Simulation summary

At the r²SCAN level, CdAu2F12 (C2/c, #15) shows a mean Bader charge (Cd) of 1.59 e, a mean Bader charge (Au) of 2.22 e and a mean Bader charge (F) of -0.50 e.

At the r²SCAN level, HfFe3Zn9 (C2/m, #12) shows a mean Bader charge (Hf) of 1.55 e, a mean Bader charge (Fe) of -0.06 e and a mean Bader charge (Zn) of -0.15 e.

According to r²SCAN, Hf4Co5Zn (P4/mmm, #123) has a mean Bader charge (Hf) of 1.39 e, a mean Bader charge (Co) of -1.11 e and a mean Bader charge (Zn) of -0.03 e.

According to r²SCAN, Li2PaPd5 (I4/mmm) has a mean Bader charge (Li) of 0.85 e, a mean Bader charge (Pa) of 1.73 e and a mean Bader charge (Pd) of -0.68 e.